First-principles data

| Crystal | Space group | Case | Functional | Remark | Result |
|---|---|---|---|---|---|
| amorphous In-Ga-Zn oxide (In:Ga:Zn = 3:2:1) | - | In atom (bonded to 6 O; 2.76 Å from the defect) at interstitial H (charge +1; as a hydroxyl; nearest metals Ga at 2.4 Å, Ga at 2.7 Å, In at 2.8 Å, Ga at 3.1 Å and Ga at 3.4 Å) | DFT-r2SCAN | such values missed their lab check, which had only other elements; a learned potential made the glass; the sign means little, as η is near 1 | ¹¹⁵In nuclear quadrupole coupling constant (C_Q) 124 MHz; asymmetry parameter η of the electric field gradient tensor 0.99 |
| low-density amorphous InGaZnO<sub>4</sub> (5.24 g/cm³) | - | O atom (bonded to 1 In, 2 Ga and 1 Zn; 3.61 Å from the defect) at interstitial H (charge +1; as a hydroxyl; nearest metals Zn at 2.5 Å, In at 2.7 Å, Ga at 3.2 Å, Ga at 3.4 Å and Zn at 3.5 Å) | LAK on r2SCAN geometries | such values missed their lab check; a learned potential made the glass | ¹⁷O quadrupolar coupling constant C_Q -2.87 MHz |
| AlMe2Cl adsorbed on bare AlN(10-10) | - | coverage 1.08 per nm², reacted: split into AlCH3Cl (on Al and N) and CH3 (on Al), 1 Al-C bond opened | HSE06-D3//r2SCAN+rVV10 | not checked against measurements; counts from the monomer, though the vapour can be largely dimers; other products may be lower | reactive chemisorption energy, gas-phase reference (negative = exothermic) -4.07 eV |
| the gas-phase ligand exchange AlH(CH3)2 + SiH2Cl2 → Al(CH3)2Cl + SiH3Cl | - | - | ωB97X-D3(BJ) | - | activation entropy ΔS‡ at 298 K and 1 bar for the singlet pathway from isolated reactants -172.6 J/(mol K); ΔE<sub>ZPE</sub> (singlet TS minus separated reactants) 9.4 kJ mol⁻¹ |
| the (-111) surface of monoclinic (P21/c) Hf0.5Zr0.5O2 | - | with water at a chemical potential of -1.0 eV from a free molecule's energy at 0 K, lowest termination found | r2SCAN+rVV10 | not checked against measurements | water coverage 6.8 H2O per nm² |
| gas-phase EI fragmentation MoClBr + e⁻ → [MoCl]⁺ + Br + 2e⁻ | - | - | B2GP-PLYP-D3(BJ)//ωB97X-D3(BJ) | not checked against measurements | thermochemical threshold at 0 K 11.43 eV |
| CH<sub>3</sub>CHNC(CH<sub>3</sub>)NC(CH<sub>2</sub>)CH<sub>3</sub> adsorbed on δ-Ni<sub>2</sub>Si(100) (b < a < c setting) with Ni termination | - | - | rev-vdW-DF2 | - | adsorption zero-point energy difference, adsorbed minus free state 0.07 eV; Bader net charge Q<sub>ads</sub> -0.92 e; work function change upon adsorption at one adsorbate per 1.05 nm² -1.05 eV; highest adsorbate normal-mode frequency (harmonic approximation) 3134 cm-1 |
| Si(100)-(2×1), with one Cl on each dimer atom | - | etch step (*O)(*Si)(*SiCl)SiCl + Cl2(g) → (*O)(*Si)SiCl2 + *SiCl2 (Cl2 breaking the Si-Si dimer bond; O inserted in one of its back bonds), 1.18 nm² cell | r2SCAN+rVV10 | the molecule's second half may instead land elsewhere or escape | zero-point energy difference, product minus isolated reactants 0.05 eV |
| amorphous In-Ga-Zn oxide (In:Ga:Zn = 2:1:1) | - | O atom (neighbours In at 2.08 Å (which has 6 O), In at 2.16 Å (5 O), In at 2.26 Å (5 O), In at 2.26 Å (6 O)), defect-free, quenched sample 3, 1 eV broadening, energy scale calibrated to ZnO's measured peak | LAK with a full core hole on r2SCAN geometries | not checked against measurements; a learned potential made the glass | absolute height of the 1st of 3 peaks in the oxygen K-edge absorption spectrum 0.86 Mb; X-ray absorption cross-section σ at the 2nd of 3 O K-edge peaks 0.71 Mb; O K-edge XANES peak cross-section (peak 3 of 3) 0.83 Mb |
| Be-substituted GaN (P63mc, Ga-site dopant fraction 6.25%, dopant concentration 2.7×10²¹ cm⁻³) | - | periodic array of neutral dopants, at the undoped r2SCAN lattice, no spin-orbit coupling | TASK on r2SCAN geometries | not checked against measurements | valence band maximum relative to the Fermi level in the undoped crystal with the same hole density and a uniform neutralising background 0.273 eV |
| ligand-exchange equilibrium [VO<sub>2</sub>(OH)<sub>2</sub>]⁻ + C<sub>3</sub>H<sub>4</sub>O<sub>4</sub> ⇌ [VO<sub>2</sub>(C<sub>3</sub>H<sub>2</sub>O<sub>4</sub>)(H<sub>2</sub>O)]⁻ + H<sub>2</sub>O in water | - | ligand, in any protonation state: malonate | ωB97M-V/SMD//B3LYP-D4 with 12 explicit outer waters | not checked against measurements, and ωB97M-V/SMD's mean absolute error on binding constants is 1.8 log units | common logarithm of the reaction equilibrium constant at 25 °C 2.7; standard-state reaction Gibbs free energy (25 °C) -15.2 kJ mol⁻¹ |
| gas-phase ion-pair formation e⁻ + Te(SiMe3)2 → Te(SiMe3)⁻ + SiMe3⁺ + e⁻ | - | - | PBE0-D3(BJ)//ωB97X-D3(BJ) | not checked against measurements | thermochemical threshold at 0 K 7.05 eV |
| alpha-quartz silica | - | substitutional iridium on the silicon site (Ir<sub>Si</sub>), net spin 1 μB at charge -2 and 2 μB at charge -3, in a metastable form at charge -2 | DFT-HSE06 | the spin is unsure; a lower electronic state was found; an unsure charge correction; such values missed their lab check | reorganisation energy λ for q = -2, starting at the q = -3 equilibrium geometry 1.36 eV; Huang–Rhys factor on the q = -2 potential energy surface, starting from the q = -3 structure 51; effective mode energy in charge state -2, one-dimensional -2/-3 configuration coordinate 21 meV; reorganisation energy λ for q = -3, starting at the q = -2 equilibrium geometry 1.65 eV; Huang–Rhys factor on the q = -3 potential energy surface, starting from the q = -2 structure 53; effective mode energy in charge state -3, one-dimensional -2/-3 configuration coordinate 26 meV |
| In-Ga-Zn oxide (amorphous, 3:1:1 metal atomic ratio) | - | H atom (neighbours Ga at 1.56 Å (which has 3 O), Ga at 2.12 Å (4 O); nearest O at 2.34 and 2.35 Å) at interstitial H (charge -1; as H on metal; nearest metals Ga at 1.6 Å, Ga at 2.1 Å, Ga at 3.1 Å, In at 3.2 Å and In at 3.2 Å) | DFT-r2SCAN | such values missed their lab check, which had only other elements; a learned potential made the glass; usually not the lowest form at this charge | ²H quadrupolar coupling constant (C_Q) 0.083 MHz; asymmetry parameter η of the electric field gradient tensor 0.11 |
| (10-10) face of beta-Si<sub>3</sub>N<sub>4</sub> bearing 4.5 NH<sub>2</sub> and 4.5 NH species per square nanometre | - | surface Si atom (bonded to 4 N; 2.9 Å below the surface's top heavy atom; one of 6 alike) | PBEsol ΔSCF on r2SCAN+rVV10 geometries | its lab check passed, but had no case like this | Si 2p3/2 ionization potential (IP, relative to vacuum, aligned to one experimental line) 105.45 eV |
| (0001) face of ruthenium with 25% of its hcp hollows filled by oxygen in a 2×2 superstructure | - | surface Ru atom (bonded to O and 9 Ru, and to Ge of the adsorbate; 1.1 Å below the adsorbate-free surface's top heavy atom) beside reacted GeH4 (split into GeH3 (on Ru) and H (on Ru)), coverage 0.99 per nm² | PBEsol ΔSCF on r2SCAN+rVV10 geometries | its lab check passed, but had no case like this; other products may be lower | binding energy of the Ru 3d5/2 photoemission line (zero at the Fermi level, calibrated using one measured line) 280.01 eV; Ru 3d5/2 BE shift from the substrate signal 0.02 eV |
| Hf2Ag | I4/mmm | r2SCAN structure | DFT-r2SCAN | - | specific Sharvin conductance, (001) plane 0.314 ×10¹⁵ S/m²; specific Sharvin conductance, (100) plane 0.380 ×10¹⁵ S/m²; specific Sharvin conductance, (110) plane 0.379 ×10¹⁵ S/m²; specific Sharvin conductance, (101) plane 0.373 ×10¹⁵ S/m²; specific Sharvin conductance, (111) plane 0.377 ×10¹⁵ S/m² |
| 5-layer stack of WS2 in AbA CaC AcA BaB AbA stacking | - | sites lettered from the bottom, anions in capitals | optB86b-vdW | not checked against measurements | lattice constant (fixed at the monolayer value) 3.168 angstrom; E<sub>b</sub> per interface 25.25 meV/Å^2; electrostatic potential difference (vacuum above minus vacuum below) 115.0 mV; OOP 2D polarization (positive when pointing up) 1.018 pC/m |
| polar o-phase (Pca21) ZrO<sub>2</sub> (001) film with 6 layers of metal ions and vacuum on both sides | - | polar axis c, with 1 HF taken up on each face per 27 Å² cell, faces named by its polarization as cut | one-shot HSE06 on r2SCAN+rVV10 orbitals and geometries | not checked against measurements; the film left that phase as it relaxed, and what it became depends on the search | surface excess energy per unit area relative to the parent crystal and gaseous HF at 0 K, averaged over both sides -0.021 J/m²; excess energy over the bulk monoclinic (P21/c) polymorph and free HF molecules at 0 K 56.7 meV per cation |
| one I atom filling a monovacancy 2.3 Å beneath the Pd(111) surface | - | - | BEEF-vdW on rescaled rev-vdW-DF2 geometries | the same calculation in rev-vdW-DF2 missed its lab check on pure metals | I-for-Pd substitutional energy with μ(I) = E(HI, gas) − ½E(H<sub>2</sub>, gas) and μ(Pd) = E(solid Pd) per atom 0.21 eV; segregation energy relative to the equivalent site 4.5 Å below the surface (negative if this site is favored) -0.07 eV |
| cyclo[CH2CH2CH2CH2CH2CH2CH2CH] adsorbed on Cu(111) | - | - | RPBE//rev-vdW-DF2 | the same calculation in rev-vdW-DF2 missed its lab check | reaction energy of formation from gaseous CH<sub>4</sub> and gaseous H<sub>2</sub> 8.60 eV |
| In-Ga-Zn oxide (amorphous, 3:1:2 metal atomic ratio) | - | In atom (with a share of the trapped electrons; neighbours O at 2.05, 2.14, 2.15 and 2.37 Å; nearest metal In at 2.82 Å; 5.1 Å from the defect) at interstitial H (charge -1; as a hydroxyl; nearest metals Zn at 2.3 Å, In at 2.4 Å, In at 2.7 Å, In at 2.8 Å and In at 3.0 Å) | r2SCAN ΔSCF | not checked against measurements; a learned potential made the glass; metals trap two of the electrons, and in HSE06 such forms are almost never as stable as charge +1; includes a lasting rearrangement of the glass; without the cell's charged background, about 0.2 eV higher per unit of positive charge | core-electron binding energy shift ΔCEBE of In 3d from the In mean in the defect-free film -0.32 eV |
| Si<sub>2</sub>N<sub>2</sub>O on a Si(001) substrate | - | Si dangling bond (backed by three Si, a centre of the Pb family) with added H near the interface, 0.9 Å into the Si from interface 1 | DFT-r2SCAN | one site in one model; a lower structure may be missing; the same calculation in HSE06 missed its lab check | binding energy of H relative to a free H atom (positive if bound), charge state 0 before and after binding 3.24 eV; dissociation energy to release a free H atom with the Fermi level at the VBM of Si (positive if bound) 3.24 eV; dissociation energy to release a free H atom with the Fermi level at midgap of Si (positive if bound) 3.24 eV; H detachment energy to a free atom (electron chemical potential at the Si conduction band bottom, positive if bound) 3.24 eV |
| S-substituted GaAs (F-43m, 1.56% S occupancy on the As site, 3.4×10²⁰ cm⁻³) | - | periodic array of neutral dopants, at the undoped r2SCAN lattice, site symmetry -43m | DFT-r2SCAN | not checked against measurements | avg. NN bond length at the S atom 2.480 angstrom; deviation of the sulfur position from the ideal site 0.00 angstrom; ⟨d<sub>NN</sub>⟩ of the replaced atom in the pure host 2.454 angstrom |
| Si<sub>0.5</sub>Ge<sub>0.5</sub>(100) passivated with OH on the Si end and H on the Ge end of every dimer, switching sides from one dimer to the next in the row | - | In atom (in C2H6In; bonded to 2 C, and to O and Ge of the surface) of reacted InMe3 (split into C2H6In (on Ge and O) and CH3 (on Si)), coverage 0.82 per nm² | PBEsol ΔSCF on r2SCAN+rVV10 geometries | not checked against measurements; one random arrangement of the alloy; other products may be lower | In 3d5/2 CLS w.r.t. In bound to 3 C in gaseous Me3In -1.76 eV |
| the gas-phase dissociative electron attachment e⁻ + CClBr2I → CBr2I⁻ + Cl | - | - | PBE0-D3(BJ)//ωB97X-D3(BJ) | not checked against measurements | thermochemical threshold at 0 K 0.55 eV |
| tetragonal (P42/nmc) HfO2 with Y on 12.5% of the cation sites and F on 6.25% of the anion sites | - | stress-free, one quasi-random Hf28Y4O60F4 cell | HSE06 on r2SCAN+rVV10 geometries | the same calculation in r2SCAN+rVV10 missed its lab check; the tetragonal cell is distorted, and is tetragonal only on average | energy relative to the polar orthorhombic Pca2_1 phase 32.4 meV per formula unit |
| single Al adatom on the Ag(111) surface | - | - | r2SCAN+rVV10 | - | shortest distance to an Ag atom at the most stable adsorption site 2.58 angstrom; adsorption height at the most stable site, measured from the clean surface's topmost atom 1.91 angstrom; Bader charge q in the most favorable site 0.78 e; absolute Hirshfeld spin moment of the adatom at its most stable site 0.00 μ_B; energy in the hcp hollow less that in the fcc hollow 0.024 eV |
| In-Ga-Zn oxide (amorphous, 1:3:2 metal atomic ratio) | - | O atom (neighbours In at 2.11 Å (which has 5 O), Ga at 2.12 Å (5 O), Zn at 2.18 Å (5 O), In at 2.24 Å (3 O); 2.36 Å from the defect) at an O vacancy holding one H (charge -1; as H on metal; the missing O was bonded to 2 In, 1 Ga and 1 Zn; nearest metals In at 2.0 Å, In at 2.2 Å, Ga at 2.2 Å, Zn at 2.3 Å and Ga at 3.5 Å) | DFT-r2SCAN | not checked against measurements; a learned potential made the glass; metals trap two of the electrons, and in HSE06 such forms are almost never as stable as charge +1; without the cell's charged background, about 0.2 eV higher per unit of positive charge; with the core hole its sign may differ | O 1s binding energy shift without final-state effects, relative to the O average in the defect-free film -0.62 eV; defect-induced initial-state shift in the O 1s binding energy of the same atom -0.41 eV |
| [Cr(H<sub>2</sub>O)<sub>6</sub>]^3+ + H<sub>2</sub>PO<sub>4</sub>^- <=> [Cr(H<sub>2</sub>PO<sub>4</sub>)(H<sub>2</sub>O)<sub>5</sub>]^2+ + H<sub>2</sub>O (aqueous) | - | ligand, in any protonation state: phosphate | ωB97M-V/SMD//B3LYP-D4 with 12 explicit outer waters | this method missed its lab check; the method's mean absolute error on like measurements is 1.8 log units | log₁₀ K<sub>bind</sub> (25 °C) 2.5; standard-state reaction Gibbs free energy (25 °C) -14.2 kJ mol⁻¹ |
| a-HfO<sub>2</sub> and a-SiO<sub>2</sub> between two TiN(001) electrodes (+1.7 O/nm²) | - | O atom (bonded to 3 Hf at 2.05 to 2.25 Å; 2.9 Å from the defect's centre; 4.3 Å into the amorphous HfO2 from the electrode's outer plane) at interstitial O (2.0 Å into the amorphous HfO2 from the electrode's outer plane) in a stack | LAK ΔSCF on r2SCAN geometries | atoms' shifts narrowly missed their lab check; one small model of the interface; includes a wider rearrangement of the stack; atoms move off their sites; the shift's zero is unsure by a few tenths of an eV | ΔBE(O 1s) vs. the defect-free a-HfO<sub>2</sub> average at 3–5.5 Å from the metal -0.28 eV |
| reaction Ru(acac)3* → Ru(acac)2* + acac* on Al-terminated RuAl(100) precovered with 1.2 acac per nm² | - | 1.61 nm² cell, acac: acetylacetonate | rev-vdW-DF2 | this method missed its lab check on clean surfaces' barriers; the path may rise further; any barrier to entering the layer is left out; only an estimate, as no saddle converged | transition-state energy referenced to the vapor-phase reactant -3.75 eV |